DFT results

1. bixbyite yttrium oxide, aluminum-aluminum pair (Al_Y–Al_Y), energetically preferred configuration in each charge state: DD-r²SCAN (remark: not checked against measurements) relaxation volume (charge 0) -26.0 Å³, slope of the formation energy with tensile biaxial strain in the (001) plane (charge 0, minimum over orientations) 190 meV/%, slope of the formation energy with tensile biaxial strain in the (001) plane (charge 0, maximum over orientations) 356 meV/%, slope of the formation energy with tensile strain under uniaxial stress along [110] (charge 0, minimum over orientations) 34 meV/%, slope of the formation energy with tensile strain under uniaxial stress along [110] (charge 0, maximum over orientations) 202 meV/%
2. monoclinic hafnium oxide [P21/c], carbon-yttrium pair (C_O–Y_Hf), C1-symmetric defect at the 3-fold O site, q = +2: DFT (r2SCAN) bond length C-O (the shortest at the defect) 1.372 Å, net spin moment 1 μB
3. the gas-phase dissociative ionization e⁻ + SeCl(NEt2) → SeCl + NEt2⁺ (rearranged) + 2 e⁻: B2GP-PLYP-D3(BJ)//ωB97X-D3(BJ) (remark: not checked against measurements) thermochemical threshold energy at 0 K 7.42 eV
4. Si0.5Ge0.5(100) with every Si–Ge dimer saturated by OH (on Si) and H (on Ge), adjacent dimers in a row oppositely oriented, surface Si atom (bonded to O, Si and Ge, and to O of the adsorbate; 1.4 Å below the adsorbate-free surface's top heavy atom) beside reacted RuO4 (split into O2Ru (on Ge and Si), O (on Si) and O (on Ge and Si)), surface coverage 0.82 nm⁻²: HSE06 ΔSCF on r²SCAN+rVV10 geometries (remark: its lab check passed, but had no case like this; one random arrangement of the alloy; other products may be lower) core-level Si 2p3/2 binding energy (from the vacuum level of the adsorbate-free surface, calibrated to one measured line) 104.97 eV, core-level Si 2p3/2 binding-energy shift (relative to the substrate's own line) 1.23 eV
5. wet-etch step in which aqueous F⁻ breaks the Ge-O bond of Ge(OH)3-OSiH3 (cluster model for SiGe oxide), associative pathway, 6 additional explicit waters, etchant concentration 1 mol/L: r²SCAN-D4/SMD//B3LYP-D4 (remark: this method missed its lab check) Gibbs energy of the reactant complex relative to the separated reactants (25 °C) -7.3 kJ/mol, Gibbs energy of the first transition state relative to the separated reactants (Ge-F forms, 25 °C) 19.2 kJ/mol, Gibbs energy of the intermediate relative to the separated reactants (adduct, 25 °C) -8.5 kJ/mol, Gibbs energy of the second transition state relative to the separated reactants (Ge-O breaks, 25 °C) 38.3 kJ/mol, Gibbs energy of the product complex relative to the separated reactants (25 °C) 6.8 kJ/mol
6. one additional Ni atom in an amorphous SiOₓ network with x = 1.75, averaged over cells with only the lowest-energy site of each counted: HSE06 on r²SCAN geometries (remark: not checked against measurements; the glass is a bond-switching model; charge or spin leaves the guest in some cells; an electronic state is unsure; inside a band) transition level above valence band (+3/+2) -0.32 eV
7. Rh2 cluster on a (101)-oriented α-cristobalite SiO2 substrate with NH2 at an areal density of 4.9 nm⁻², before reaction with the surface: rev-vdW-DF2 (remark: the same calculation in r2SCAN+rVV10 missed its lab check; may include a change of the surface itself; an atom lies within the surface; the surface is metastable, as it has a lower form) energy of the heaped or upright form less the flat-lying form 0.96 eV
8. a-Ga-Zn-O (cation ratio Ga:Zn = 5:1), O atom (bonded to 2 Ga and 1 Zn; 3.39 Å from the defect) at an O vacancy (charge 0; the missing O was bonded to 3 Ga; nearest metals Ga at 1.5 Å, Ga at 1.7 Å, Ga at 2.4 Å, Ga at 3.1 Å and Ga at 3.4 Å): LAK on r²SCAN geometries (remark: such values missed their lab check; a learned potential made the glass) quadrupole coupling C_Q of ¹⁷O 4.71 MHz
9. amorphous Al2O3 on amorphous InGaZnO4, Ga atom (bonded to 6 O at 1.88 to 2.11 Å; bonded to the added O; 5.4 Å into the amorphous InGaZnO4 from the interface) at interstitial O (charge -2; 6.4 Å into the amorphous InGaZnO4 from the interface) in a stack: hybrid DFT (HSE06) (remark: one small model of the interface; includes a wider rearrangement of the stack) intrinsic-atomic-orbital (IAO) charge of Ga (ground state) 1.03 e
10. HfF4 (-111) surface, ligand transfer F* + SiCl2(CH3)2 → Cl* + SiFCl(CH3)2, which hands Cl to a top Hf atom (originally bonded to 6 F), 1.78 nm² supercell: r²SCAN+rVV10 length of the new Cl-Hf bond in the product 2.31 Å
11. a-Ga-Zn-O (cation ratio Ga:Zn = 1:2), Zn atom (bonded to 5 O at 1.98 to 2.25 Å), pristine, quenched model 6: r²SCAN with semicore states (remark: such values missed their lab check; a learned potential made the glass) quadrupole coupling C_Q of ⁶⁷Zn 11.7 MHz
12. bare (111)-oriented copper surface, O atom (bonded to C and Si; one of 2 alike) of intact adsorbed Si(OMe)4, surface coverage 1.14 nm⁻²: r²SCAN ΔSCF on r²SCAN+rVV10 geometries (remark: its lab check passed, but had no case like this; the hole is probably overscreened in this small cell) core-level O 1s binding energy (from the Fermi level, calibrated to one measured line) 533.17 eV
13. SiHSiH adsorbed on the Rh(100) surface: r²SCAN+rVV10//rev-vdW-DF2 (remark: the same calculation in rev-vdW-DF2 missed its lab check; an adsorbate has partly split) formation energy (against SiH4(g) and H2(g)) -5.55 eV
14. polar orthorhombic (Pca21) ZrO2 with Y on 6.25% of the cation sites and H on 3.12% of the anion sites, stress-free, one quasi-random Zr30Y2O62H2 cell, single domain, axis 1 the long one and 3 along the polarization as counted from fluorite: DFT (r2SCAN) (remark: not checked against measurements) piezoelectric constant d33 -1.8 pm/V, piezoelectric constant d31 -3.3 pm/V, piezoelectric constant d32 -3.0 pm/V, piezoelectric constant d15 -3.2 pm/V, piezoelectric constant d24 8.2 pm/V, piezoelectric constant d33,f of a clamped film (along c) -3.67 pm/V
15. H3PO4 attack on Si(OH)3-OH in water with cleavage of the Si-O bond, 4 added explicit waters, c(etchant) = 1 mol/L, associative path instead of the lowest path located: r²SCAN-D4/SMD//B3LYP-D4 (remark: this method missed its lab check) Gibbs energy barrier at 25 °C (largest rise from the reactants or any minimum reached first) 62.6 kJ/mol
16. zircon-type ZrSiO4, hydrogen interstitial defect (H_i), charge 0, spin 1/2, about C1 symmetry, nucleus: Zr with 8 O at 2.16 to 2.34 Å and 1 H at 2.53 Å, with the most spin: r²SCAN on HSE06 geometries (remark: hardly checked against measurements for such a metal; this charge is never the stable one; the orbital term is left out, and may be large; the isotropic part lacks core polarization; in a test radical the isotropic part was over 25% off the all-electron value) axial ⁹¹Zr hyperfine coupling b (A∥ = a + 2b) 22.4 MHz
17. c-CeO2(100) (fluorite, Fm-3m, free-standing slab, 6 cation layers), 1 × (O → NH) per face per cell, cell area 29 Å²: r²SCAN+rVV10 (remark: not checked against measurements; sensitive to the arrangement of H; the k-mesh can miss a band edge) ionisation energy (mean of both faces) 5.71 eV, electron affinity (mean of both faces) 4.62 eV, computed band gap (counting any surface states) 1.1 eV
18. bare (110) surface of rutile GeO2, etch step *Ge + *OH + HBr(g) → *Ge-Br + H2O(g) (HBr turning OH into H2O; once the site has reacted with 1 HBr), cell area 1.07 nm²: rev-vdW-DF2//r²SCAN+rVV10 (remark: not checked against measurements; a better way to the gas may need less; sensitive to the slab's thickness) overall barrier (largest rise from any state to a later one, desorption included) 2.00 eV
19. hexagonal zinc oxide (ZnO) [P63mc], interstitial Cu at the threading mixed (a+c) dislocation, 1/3⟨11-23⟩(1-100) slip system, dislocation line along [0001], lowest-energy core configuration found, 1 defect per 10.4 Å of dislocation length: DFT (r2SCAN) (remark: this method missed its lab check in Si; may not be converged with the cell's size) binding energy to the dislocation (positive if they attract, charge +1) 1.69 eV
20. amorphous InGaZnO4 with 6.9 OH per nm², band of the rock of CH3 bonded to C (the 2nd highest in wavenumber of 3 such; 2 modes per cell) at the reacting site before the step O-SiH2(NHtBu)* + H2O → O-SiH2(OH)* + tBuNH2 (earlier: SiH2(NHtBu)2 binds at O-H and loses NHtBu as tBuNH2), 1.2 nm² cell: rev-vdW-DF2 (remark: not checked against measurements; one small patch, and a learned potential made the glass) infrared intensity (per cell, field normal to the surface) 1.4 km/mol
21. Ge–H bond of GeH2(GeH3)–H, a germanium cluster model, cleaved by HF2⁻ with NH4⁺ in water, reactants plus 3 explicit H2O, preformed etchant complex conc. 1 M, direct non-adduct route: ωB97M-V/SMD//B3LYP-D4 (remark: this method missed its lab check; ωB97M-V's barriers for Ge and SiGe are far above those from measured etch rates) gas-phase electronic part of the Gibbs energy barrier at 25 °C 76.4 kJ/mol, continuum solvation part of the Gibbs energy barrier at 25 °C 4.0 kJ/mol, zero-point part of the Gibbs energy barrier at 25 °C -1.8 kJ/mol, thermal enthalpy part of the Gibbs energy barrier at 25 °C 1.8 kJ/mol, entropic (-TΔS) part of the Gibbs energy barrier at 25 °C 46.6 kJ/mol
22. a-In-Ga-O (cation ratio In:Ga = 1:1), O atom (bonded to 1 In and 2 Ga; 1.54 Å from the defect) at interstitial H (charge -1; as a hydroxyl; nearest metals Ga at 2.3 Å, In at 2.6 Å, In at 2.7 Å, Ga at 2.7 Å and Ga at 2.7 Å): LAK on r²SCAN geometries (remark: such values missed their lab check; a learned potential made the glass; metals trap two of the electrons, and in HSE06 such forms are almost never as stable as charge +1; includes a lasting rearrangement of the glass) quadrupole coupling C_Q of ¹⁷O 4.21 MHz
23. In on Hf's site near the interface of amorphous HfO2 on amorphous InGaZnO4, 2.1 Å into the amorphous HfO2 from interface 1, at a site bonded to 7 O: TASK (remark: one site in one model; involves a charge at which the stack's own anions bond to each other; the same calculation in HSE06 missed its lab check) effective correlation energy U (charge 0) -0.16 eV
24. F/Nb(110) with 13.0 F atoms nm⁻² adsorbed on the originally clean surface, reaction 1/2 F2(g) → F(surface), 0.92 nm² supercell: r²SCAN+rVV10 (remark: this method missed its lab check) mean reaction energy (from zero up to this coverage) -5.14 eV, mean reaction energy (from 9.8 per nm² up to this coverage) -5.14 eV